{"formula": "ZnAl2O4 spinel", "case": "-1% equibiaxial strain in (110)", "xc": "optB88-vdW", "elastic strain energy [meV per atom]": 2.358, "mean in-plane stress (negative in compression) [GPa]": -3.949}
{"formula": "MgZnSn2As4", "sg": "I-4, no. 82", "case": "ε_biax = +2% in the (100) plane, all other strains zero", "xc": "r2SCAN+D3(BJ)-ATM", "elastic strain energy [meV per atom]": 8.263, "mean in-plane stress (negative in compression) [GPa]": 2.426}
{"formula": "HfS3", "sg": "P21/m", "case": "-1.5% uniaxial strain along [010]", "xc": "r2SCAN+D3(BJ)", "elastic strain energy [meV per atom]": 2.464, "uniaxial stress σ (positive in tension) [GPa]": -2.540}
{"formula": "SrCa4O5", "sg": "C2/m, no. 12", "case": "+1.6% equibiaxial strain in (001)", "xc": "DFT (PBEsol)", "elastic strain energy [meV per atom]": 5.059, "mean in-plane stress (negative in compression) [GPa]": 3.464}
{"formula": "alpha-B", "sg": "R-3m", "case": "-0.75% uniaxial strain along [11-20]", "xc": "PET-OMAD-S (machine-learned potential)", "elastic strain energy [meV per atom]": 0.553, "uniaxial stress σ (positive in tension) [GPa]": -3.311}
{"formula": "ScGaAl2N4", "sg": "Cmmm, no. 65", "case": "uniaxially strained by +0.75% along [100]", "xc": "DFT (PBEsol)", "elastic strain energy [meV per atom]": 0.613, "uniaxial stress σ (positive in tension) [GPa]": 2.774}
{"formula": "L12 Pd3Sn", "case": "+3% equibiaxial strain in (110)", "xc": "r2SCAN meta-GGA", "elastic strain energy [meV per atom]": 22.16, "mean in-plane stress (negative in compression) [GPa]": 7.237}
{"formula": "InBN2", "sg": "P-4m2, no. 115", "case": "+1.5% equibiaxial strain in (110)", "xc": "PBEsol+D3", "elastic strain energy [meV per atom]": 4.675, "mean in-plane stress (negative in compression) [GPa]": 5.228}
{"formula": "Ni2AgCuIn2", "sg": "P3m1, no. 156", "case": "-2% equibiaxial strain in (11-20)", "xc": "r2SCAN+rVV10", "remark": "doubtful", "elastic strain energy [meV per atom]": 7.678}
{"formula": "Pb6CdSe7", "sg": "I4/mmm, no. 139", "case": "+0.5% equibiaxial strain in (110)", "xc": "DFT (PBEsol)", "elastic strain energy [meV per atom]": 0.598, "mean in-plane stress (negative in compression) [GPa]": 0.686}
{"formula": "AgAlS2", "sg": "P3m1, no. 156", "case": "-0.75% equibiaxial strain in (11-20)", "xc": "PET-OMAD-S (machine-learned potential)", "elastic strain energy [meV per atom]": 1.118, "mean in-plane stress (negative in compression) [GPa]": -1.302}
{"formula": "BeZnTe2", "sg": "P-4m2", "case": "+0.75% uniaxial strain along [001]", "xc": "WC", "elastic strain energy [meV per atom]": 0.205, "uniaxial stress σ (positive in tension) [GPa]": 0.436}
{"formula": "K2Li3I5", "sg": "C2/m, no. 12", "case": "[001]–[010] shear strain: +5.4%", "xc": "DFT-LDA", "elastic strain energy [meV per atom]": 2.858, "shear stress [GPa]": 0.538}
{"formula": "RbAg2RhF6", "sg": "R-3, no. 148", "case": "+0.8% equibiaxial strain in (11-20)", "xc": "SevenNet-l3i5 (machine-learned potential)", "elastic strain energy [meV per atom]": 0.235, "mean in-plane stress (negative in compression) [GPa]": 0.271}
{"formula": "Cd2SeTe", "sg": "R3m, no. 160", "case": "+2% [0001] uniaxial strain, lateral dimensions fixed", "xc": "r2SCAN meta-GGA", "elastic strain energy [meV per atom]": 2.465, "uniaxial stress σ (positive in tension) [GPa]": 1.448}
{"formula": "SnBi4S7", "sg": "P-3m1, no. 164", "case": "+2.4% [11-20] uniaxial strain, lateral dimensions fixed", "xc": "rVV10", "elastic strain energy [meV per atom]": 4.220, "uniaxial stress σ (positive in tension) [GPa]": 2.068}